First-principles data

At the DFT-r2SCAN level, the monoclinic Zn<sub>3</sub>Ge<sub>5</sub>Re<sub>4</sub>O<sub>6</sub>N<sub>10</sub> (010) surface (Cm, No. 8) shows an ionization potential (IP) of 5.36 eV. According to DFT-r2SCAN, the (010) surface of NaSiNS (Pca21) has an ionization potential (IP) of 4.41 eV. At the r2SCAN+rVV10 level, a (101) slab of orthorhombic cesium lithium aluminum arsenide (Cs<sub>2</sub>LiAlAs<sub>2</sub>) (Pmmn, No. 59) shows an ionization potential (IP) of 3.08 eV. According to DFT-r2SCAN, the tetragonal Al<sub>2</sub>ZnSiN<sub>4</sub> (102) surface (I-42m, No. 121) has an ionization potential (IP) of 5.38 eV.